DFT results

We ran r2SCAN+rVV10 on an emplectite CuBiS$_{2}$(0 0 1) slab and found that its surface energy is 0.4 J/m2.

When the (301) surface plane of TmPt2Si (No. 62) is calculated with r²SCAN, the surface energy is 1.6 J/m2.

We ran r²SCAN on an orthorhombic CoDySi$_{2}$(1 3 1) slab (Cmcm, #63) (remark: on (131), nearest to Co and Dy) and found that its r2SCAN E$_{act}$ for NH$_{3}$_ads dissociation is 1.08 eV, its E$_{ads}$(dissociated NH$_{3}$, adjacent fragments, r2SCAN) is -0.96 eV and its DFT-r2SCAN transition-state energy for bond cleavage in NH$_{3}$ is -0.039 eV.

We ran r²SCAN on a B2 ruthenium aluminide(1 1 0) slab (remark: on (110), next to Ru) and found that its r2SCAN E$_{act}$ for CH$_{4}$_ads dissociation is 0.65 eV, its kinetic barrier to dissociative adsorption of CH$_{4}$ gas with the r2SCAN meta-GGA is 0.532 eV, its E$_{ads}$(dissociated CH$_{4}$, adjacent fragments, r2SCAN) is -0.28 eV and its DFT-r2SCAN transition-state energy for bond cleavage in CH$_{4}$ is 0.53 eV.

When a triclinic Bi$_{4}$Zn$_{3}$Sb$_{2}$(1 0 $\bar{1}$) slab (P$\bar{1}$, #2) is calculated with r2SCAN+rVV10, the WF is 4.1 eV.

We ran r²SCAN on a trigonal Bi$_{2}$Ca$_{2}$Se$_{5}$(0001) slab (P$\bar{3}$m1, #164) and found that its surface energy is 0.0 J/m2.

We ran RPBE on the (110) surface of Zr6Ni16Ge7 (Fm-3m) (remark: on the Zr2Ni8Ge3 side of (110), C next to Ni and Zr, O to Zr) and found that its E$_{ads}$(dissociated CO$_{2}$, adjacent fragments, RPBE) is -2.62 eV.

When TiRu4Al3 (Im-3m) is calculated with r²SCAN, the bulk modulus is 225 GPa.